Calculated properties

Crystal	Space group	Method	Compression modulus [GPa]	observed
BaPtCuBi2	P21/m	r²SCAN+rVV10	70	-
tetragonal Ag2MgSiS4	I-4	r2SCAN	63	-
tetragonal Hf3RuCu2	P4/mmm	r2SCAN	159	-
hexagonal Ba2Sr3Al6	P-6m2	r2SCAN	33	-
Y4Ir7Ge6	Im-3m	r2SCAN	171	-
monoclinic Pd5Te	C2/m	r2SCAN	146	-
tetragonal CaPt4Zn8	I4/mmm	r2SCAN	126	-
CaRu2AsP	I4mm	r2SCAN	104	-
hexagonal Tb3FeAlS7	P6_3	r2SCAN	68	-
C19H16N2O4	P1	r²SCAN+rVV10	18	-
Na4PuMo4O16	I41/a	r2SCAN	47	-
trigonal Mg5Te4Se	P3m1	r²SCAN+rVV10	40	-
tetragonal SrCa2SiO	P4/mmm	r2SCAN	61	-
orthorhombic CdPt3O6	Cmmm	r2SCAN	220	-
hexagonal YH3	P6_3cm	r2SCAN	81	YH3 (hcp): bulk modulus = 71.9 GPa (pressure derivative 5.0, X-ray compression)
monoclinic SrAg2TiF8	P2/m	r2SCAN	43	-